Calculations on ScCu3Ga2 (P63/mmc) with DFT (r2SCAN) yield an atomic volume of 14.4 Å³/atom.